Simulation summary

According to PET-OMat-S+D3(BJ) (machine-learned potential), As2Br2SSe [Pm, monoclinic] has an energy of mixing from AsSBr and AsSeBr in the P21/m structure of 2.411 meV/atom.
According to BEEF-vdW, As4Br4S3Se [Cm, monoclinic] (remark: doubtful: the cell and its end members may not have kept one structure) has an energy of mixing from AsSBr and AsSeBr in the P21/m structure of -5.240 meV/atom.